Calculated properties

Formula & System & Theory & Remark & Result \\
\hline
interstitial H at the coincidence interface of Si-terminated CoSi2(111) with two sheets of graphene & one solute atom per 1.10 nm², matched at 3:7 surface cells, rotated by 10.9°, graphene strained by 0.1% and 0.1% & r²SCAN+rVV10 & the same calculation in r2SCAN missed its lab check; an idealized interface, with no sites tried inside the graphene & Rice-Wang cohesion enhancement per segregant atom on the graphene fracture face (negative values indicate embrittlement) 2.01 eV; change in the work of separation per area (solute on the graphene fracture surface) 0.29 J/m² \\
hcp-Ru STGB (11$\bar{2}$2)[1$\bar{1}$00] with P solute & one solute atom per 0.95 nm² & DFT (r2SCAN) & only its sign was checked against measurements; the host has moments that may be an artifact & free-surface minus interface segregation energy per solute atom (Rice-Wang, negative = embrittling), with the most stable site on either fracture surface -2.57 eV; change in ideal work of separation per area, solute in its most stable free-surface site on either side -0.44 J m⁻² \\
sulfur on Sc sites in the Al$_{3}$Sc(111) / Ti-terminated TiN(111) coincidence interface & one solute atom per 0.87 nm², matched at 1:4 surface cells, rotated by 0°, TiN strained by -3.4% and -3.4% & RPBE & the same calculation in r2SCAN missed its lab check; an idealized interface, with no sites tried inside the TiN; the conductor would break within itself first & Rice-Wang strengthening energy per solute atom (positive = strengthening, negative = embrittling), solute remaining on the TiN surface -1.32 eV \\
interstitial O at the coincidence interface of B20 CoSi(001) with TiN(001) & one solute atom per 0.77 nm², matched at 4:9 surface cells, rotated by 0°, TiN strained by -2.4% and -2.4% & DFT (r2SCAN) & this method missed its lab check; an idealized interface, with no sites tried inside the TiN; may not be fully relaxed; the host has moments that may be an artifact; the interface was relaxed in a higher electronic state & Rice-Wang strengthening energy per solute atom (positive = strengthening, negative = embrittling), solute remaining on the CoSi surface -0.57 eV; segregation-induced change in W$_{sep}$ per unit area (solute staying on the CoSi fracture surface) -0.12 J m⁻² \\
Al occupying Mo sites at the coincidence-lattice interface of tetragonal MoSi$_{2}$(110) against Ti-terminated TiN(111) & one solute atom per 0.71 nm², matched at 4:9 surface cells, rotated by 0.1°, TiN strained by 0.9% and 0.6% & RPBE & the same calculation in r2SCAN missed its lab check; an idealized interface, with no sites tried inside the TiN; the conductor would break within itself first & Rice-Wang strengthening energy per solute atom (positive = strengthening, negative = embrittling), solute remaining on the MoSi$_{2}$ surface -0.95 eV \\
Au at the Σ9 (114)[1-10] symmetric tilt grain boundary in bcc Mo & one solute atom per 0.84 nm² & DFT-PBEsol & only its sign in r2SCAN was checked against measurements & free-surface minus interface segregation energy per solute atom (Rice-Wang, negative = embrittling), with the solute at its as-cleaved surface site -0.90 eV \\
Co at the Rh(111)/TiN(111) coincidence interface with N-terminated TiN & one solute atom per 1.00 nm², matched at 16:13 surface cells, rotated by 13.9°, TiN strained by -0.4% and -0.4% & DFT-PBEsol & the same calculation in r2SCAN missed its lab check; an idealized interface, with no sites tried inside the TiN & ΔW$_{sep}$ per solute atom (Rice-Wang), solute on the Rh fracture surface, negative for embrittlement 0.09 eV \\
Cl replacing Al at the coincidence interface of RhAl(110) with O-terminated α-quartz SiO$_{2}$(0001) & one solute atom per 1.25 nm², matched at 10:6 surface cells, rotated by 0°, SiO2 strained by 0.9% and -1.1% & DFT-PBEsol & the same calculation in r2SCAN missed its lab check; an idealized interface, with no sites tried inside the SiO2; the partner has distorted; a lower structure may exist; a lower, rearranged form isn't counted; the conductor would break within itself first; the fracture surfaces are metastable; the bare oxygen-rich face may have a lower form & Rice-Wang strengthening energy per solute atom (positive = strengthening, negative = embrittling), solute remaining on the RhAl surface -3.86 eV \\
N at the Mo(110)/TiN(001) coincidence interface & one solute atom per 0.84 nm², matched at 12:10 surface cells, rotated by 26.2°, TiN strained by -1.9% and -4.1% & RPBE & the same calculation in r2SCAN missed its lab check; an idealized interface, with no sites tried inside the TiN; the fracture surfaces are metastable & Rice-Wang strengthening energy per solute atom (positive = strengthening, negative = embrittling), solute remaining on the TiN surface 2.65 eV \\
P-doped Ir Σ5 (310)[001] symmetric tilt grain boundary (fcc) & one solute atom per 0.94 nm² & RPBE & only its sign in r2SCAN was checked against measurements & free-surface minus interface segregation energy per solute atom (Rice-Wang, negative = embrittling), with the most stable site on either fracture surface -1.81 eV \\
N segregant at the coincidence interface between Cu(111) and β-Si$_{3}$N$_{4}$(0001) & one solute atom per 0.50 nm², matched at 9:1 surface cells, rotated by 0°, Si3N4 strained by -0.3% and -0.3% & DFT (r2SCAN) & this method missed its lab check; an idealized interface, with no sites tried inside the Si3N4; may not be fully relaxed; the conductor would break within itself first; the fracture surfaces are metastable & ΔW$_{sep}$ per solute atom (Rice-Wang), solute on the Cu fracture surface, negative for embrittlement 0.61 eV; change in the Griffith work of interfacial separation due to the solute (solute on the Cu fracture surface) 0.20 J m⁻² \\
Cl substituting for Ti at the coincidence interface of C54 TiSi2(001) with Ti-terminated TiN(111) & one solute atom per 1.38 nm², matched at 7:19 surface cells, rotated by 4.2°, TiN strained by -3.1% and -3.6%, with a the shortest axis and c the longest & DFT-PBEsol & the same calculation in r2SCAN missed its lab check; an idealized interface, with no sites tried inside the TiN; the host has moments that may be an artifact; the interface was relaxed in a higher electronic state; the conductor would break within itself first & Rice-Wang strengthening energy per solute atom (positive = strengthening, negative = embrittling), solute remaining on the TiN surface -4.02 eV \\
Se at the Σ5 (310)[001] symmetric tilt grain boundary in fcc Cu & one solute atom per 0.81 nm² & DFT-PBEsol & only its sign in r2SCAN was checked against measurements & free-surface minus interface segregation energy per solute atom (Rice-Wang, negative = embrittling), with the solute at its as-cleaved surface site -1.69 eV \\
Σ5 (210)[001] symmetric tilt CSL boundary in L1₂ Al$_{3}$Sc with Sc substituted by Ag & one solute atom per 1.12 nm² & DFT (r2SCAN) & not checked against measurements & free-surface minus interface segregation energy per solute atom (Rice-Wang, negative = embrittling), with the solute at its as-cleaved surface site -0.03 eV; change in work of separation per area, solute retained at the site exposed by cleavage 0.00 J m⁻²; ΔE$_{seg}$,surf vs substitutional site in bulk Al$_{3}$Sc, as-cleaved solute position, negative if bound -1.09 eV \\
Si at the coincidence interface of Ir(111) with N-terminated TiN(111) & one solute atom per 1.02 nm², matched at 16:13 surface cells, rotated by 13.9°, TiN strained by 0.8% and 0.8% & DFT (r2SCAN) & this method missed its lab check; an idealized interface, with no sites tried inside the TiN & Rice-Wang strengthening energy per solute atom (positive = strengthening, negative = embrittling), solute remaining on the TiN surface 0.41 eV; segregation-induced change in W$_{sep}$ per unit area (solute staying on the TiN fracture surface) 0.06 J m⁻² \\
Mo substituting for W at the (112)[1-10] symmetric tilt grain boundary in C11b WSi2 & one solute atom per 0.82 nm² & RPBE & not checked against measurements & free-surface minus interface segregation energy per solute atom (Rice-Wang, negative = embrittling), with the most stable site on either fracture surface -0.01 eV \\
Ru substituting on the Al site at the (211) twin interface in the θ phase CuAl$_{2}$ & one solute atom per 0.74 nm² & RPBE & not checked against measurements & free-surface minus interface segregation energy per solute atom (Rice-Wang, negative = embrittling), with the solute at its as-cleaved surface site 1.15 eV \\
Sn substituting for Al at the Σ5 (310)[001] symmetric tilt grain boundary in CsCl-type NiAl & one solute atom per 0.78 nm² & DFT (r2SCAN) & not checked against measurements; the host has moments that may be an artifact & free-surface minus interface segregation energy per solute atom (Rice-Wang, negative = embrittling), with the most stable site on either fracture surface -0.93 eV; change in ideal work of separation per area, solute in its most stable free-surface site on either side -0.19 J m⁻²; energy to transfer the solute from a substitutional site in bulk NiAl to its most stable site on either fracture surface -1.82 eV \\
Σ5 (310)[001] symmetric tilt grain boundary in CsCl-type RuAl containing interstitial B & one solute atom per 0.84 nm² & DFT-PBEsol & not checked against measurements & free-surface minus interface segregation energy per solute atom (Rice-Wang, negative = embrittling), with the most stable site on either fracture surface 0.08 eV \\
Ti-doped Σ5 (001) twist grain boundary in fcc Rh & one solute atom per 0.72 nm² & DFT (r2SCAN) & only its sign was checked against measurements & free-surface minus interface segregation energy per solute atom (Rice-Wang, negative = embrittling), with the most stable site on either fracture surface -0.20 eV; change in ideal work of separation per area, solute in its most stable free-surface site on either side -0.04 J m⁻² \\
Co at the coincidence interface of Cu(111) with N-terminated TiN(111) & one solute atom per 0.66 nm², matched at 4:3 surface cells, rotated by 30°, TiN strained by -2.4% and -2.4% & RPBE & the same calculation in r2SCAN missed its lab check; an idealized interface, with no sites tried inside the TiN & ΔW$_{sep}$ per solute atom (Rice-Wang), solute on the Cu fracture surface, negative for embrittlement 0.35 eV \\
interstitial H at the coincidence interface of C54 TiSi2(001) with Ta-terminated WC-type TaN(0001) & one solute atom per 1.38 nm², matched at 7:19 surface cells, rotated by 4.2°, TaN strained by -1.2% and -1.8%, with a the shortest axis and c the longest & DFT-PBEsol & the same calculation in r2SCAN missed its lab check; an idealized interface, with no sites tried inside the TaN; the conductor would break within itself first & Rice-Wang strengthening energy per solute atom (positive = strengthening, negative = embrittling), solute remaining on the TaN surface -1.13 eV \\
Al at the Cu(111)/TaN(0001) coincidence interface with N-terminated WC-type TaN & one solute atom per 0.66 nm², matched at 4:3 surface cells, rotated by 30°, TaN strained by -0.6% and -0.6% & RPBE & the same calculation in r2SCAN missed its lab check; an idealized interface, with no sites tried inside the TaN; the fracture surfaces are metastable & ΔW$_{sep}$ per solute atom (Rice-Wang), solute on the Cu fracture surface, negative for embrittlement 0.56 eV \\
As substituting for Si at the (101) twin boundary in MnP-type NiSi & one solute atom per 1.01 nm² & RPBE & not checked against measurements; the fracture surfaces are metastable & free-surface minus interface segregation energy per solute atom (Rice-Wang, negative = embrittling), with the most stable site on either fracture surface -1.10 eV \\
F interstitial at the coincidence-lattice interface between tetragonal MoSi$_{2}$(110) and Si-terminated 3C-SiC(111) & one solute atom per 0.71 nm², matched at 4:9 surface cells, rotated by 0.1°, SiC strained by -2% and -2.3% & DFT (r2SCAN) & this method missed its lab check; an idealized interface, with no sites tried inside the SiC & Rice-Wang strengthening energy per solute atom (positive = strengthening, negative = embrittling), solute remaining on the MoSi$_{2}$ surface -1.51 eV; segregation-induced change in W$_{sep}$ per unit area (solute staying on the MoSi$_{2}$ fracture surface) -0.34 J m⁻² \\
interstitial F at the RuAl(110)/Ti-terminated TiN(111) interface & one solute atom per 1.64 nm², matched at 13:21 surface cells, rotated by 11.3°, TiN strained by 1.7% and -1.2% & DFT-PBEsol & the same calculation in r2SCAN missed its lab check; an idealized interface, with no sites tried inside the TiN; the conductor would break within itself first & Rice-Wang strengthening energy per solute atom (positive = strengthening, negative = embrittling), solute remaining on the TiN surface -3.36 eV \\
nitrogen interstitial at the coincident-site interface joining RuAl(110) to the Ta-terminated WC-type TaN(0001) face & one solute atom per 1.51 nm², matched at 6:10 surface cells, rotated by 24.7°, TaN strained by 1.6% and -0.5% & DFT (r2SCAN) & this method missed its lab check; an idealized interface, with no sites tried inside the TaN; its electronic state is unsure; the host has moments that may be an artifact; the conductor would break within itself first & Rice-Wang strengthening energy per solute atom (positive = strengthening, negative = embrittling), solute remaining on the RuAl surface 0.15 eV; segregation-induced change in W$_{sep}$ per unit area (solute staying on the RuAl fracture surface) 0.02 J m⁻² \\
Co at the coincidence interface of Cu(111) with Si-terminated 3C-SiC(111) & one solute atom per 0.72 nm², matched at 13:9 surface cells, rotated by 13.9°, SiC strained by -1.4% and -1.4% & RPBE & the same calculation in r2SCAN missed its lab check; an idealized interface, with no sites tried inside the SiC; the conductor would break within itself first & ΔW$_{sep}$ per solute atom (Rice-Wang), solute on the Cu fracture surface, negative for embrittlement 0.42 eV \\
S substituting for Co at the coincidence interface of CoAl(110) with Si-terminated 3C-SiC(111) & one solute atom per 0.90 nm², matched at 8:11 surface cells, rotated by 12.4°, SiC strained by 3.1% and -3.3% & RPBE & the same calculation in r2SCAN missed its lab check; an idealized interface, with no sites tried inside the SiC; the host has moments that may be an artifact; the interface was relaxed in a higher electronic state; includes a transfer of charge that parted faces wouldn't have & Rice-Wang strengthening energy per solute atom (positive = strengthening, negative = embrittling), solute remaining on the SiC surface -2.01 eV \\
O at the coincidence interface of Ru(0001) with bcc Ta(110) & one solute atom per 0.76 nm², matched at 6:5 surface cells, rotated by 19.5°, Ta strained by 0.2% and -1.8% & DFT-PBEsol & the same calculation in r2SCAN missed its lab check; an idealized interface, with no sites tried inside the Ta; the conductor would break within itself first & ΔW$_{sep}$ per solute atom (Rice-Wang), solute on the Ta fracture surface, negative for embrittlement -1.54 eV \\
Sn impurity at the coincidence-matched Cu(111)/bilayer-graphene heterointerface & one solute atom per 0.66 nm², matched at 12:13 surface cells, rotated by 16.1°, graphene strained by -1.5% and -1.5% & r²SCAN+rVV10 & the same calculation in r2SCAN missed its lab check; an idealized interface, with no sites tried inside the graphene & Rice-Wang cohesion enhancement per segregant atom on the graphene fracture face (negative values indicate embrittlement) 3.75 eV; change in the work of separation per area (solute on the graphene fracture surface) 0.91 J/m² \\
interstitial H at the (113) twin boundary in C54 TiSi2 & one solute atom per 0.72 nm², with a the shortest axis and c the longest & RPBE & not checked against measurements; the fracture surfaces are metastable & free-surface minus interface segregation energy per solute atom (Rice-Wang, negative = embrittling), with the solute at its as-cleaved surface site -0.46 eV \\